hybrid DFT (HSE06) run on O_i near the SiO2/Si0.5Ge0.5(001) interface, Si0.5Ge0.5 coherently strained to Si, host a-SiO2, depth from interface 1: 0.3 Å, bonded neighbors: 2 Si at q = 0, 2 Si at q = -2 (remark: one site in one model; one charge is only metastable; its rebonding leaves an atom further out short of a bond; this method missed its lab check) finished: 0/-2 CTL referenced to the VBM of amorphous SiO2 = 6.01 eV, (0/-2) charge transition level below the CBM of amorphous SiO2 = 1.47 eV
hybrid DFT (HSE06) run on O vacancy near the o-HfO2(100)/a-SiO2 interface, distance to interface 1 = 0.6 Å, in a-SiO2, nearest neighbors 1 × Hf, 1 × Si (remark: one site in one model; a metastable level; this method missed its lab check) finished: +1/0 CTL referenced to the VBM of amorphous SiO2 = 3.31 eV, (+1/0) charge transition level below the CBM of amorphous SiO2 = 4.16 eV, (0/-1) charge transition level above the VBM of orthorhombic HfO2 = 5.63 eV, thermodynamic (0/-1) charge-state transition level below the CB minimum of orthorhombic-phase HfO2 = 0.40 eV, 0/-1 CTL referenced to the VBM of amorphous SiO2 = 6.18 eV, (0/-1) charge transition level below the CBM of amorphous SiO2 = 1.29 eV
hybrid DFT (HSE06) run on interstitial O near the SiO2 interfaces with the +c and −c polar faces of 4H-SiC (interface model 3), 4H-SiC (0001) Si-face/SiO2, interface 1, 5.6 Å into the 4H-SiC, charge +2 bonded to 1 C and 2 Si, charge -2 bonded to 4 Si (remark: one site in one model; its depth differs with its charge; this method missed its lab check) finished: 0/-2 CTL referenced to the VBM of amorphous SiO2 = 5.12 eV, (0/-2) charge transition level below the CBM of amorphous SiO2 = 2.35 eV
hybrid DFT (HSE06) run on Zn_Si near the a-SiO2/a-InGaZnO4 interface, d = 1.1 Å from interface 1 into a-SiO2, local coordination 4 × O (remark: one site in one model; includes a wider rearrangement of the stack; involves a charge at which the stack's own anions bond to each other; not converged with the cell's size; this method missed its lab check) finished: 0/-2 CTL referenced to the VBM of amorphous SiO2 = 1.75 eV, (0/-2) charge transition level below the CBM of amorphous SiO2 = 5.73 eV
hybrid DFT (HSE06) run on interstitial H near the interface of SiO2 on Si(001) (model 2), 3.9 Å into the amorphous SiO2 from interface 1, bonded to 1 H at charge +1, bonded to 1 H at charge -1 (remark: one site in one model; its rebonding leaves an atom further out short of a bond; the defect moves or rebonds away from this site; this method missed its lab check) finished: 0/-1 CTL referenced to the VBM of amorphous SiO2 = 4.67 eV, (0/-1) charge transition level below the CBM of amorphous SiO2 = 2.81 eV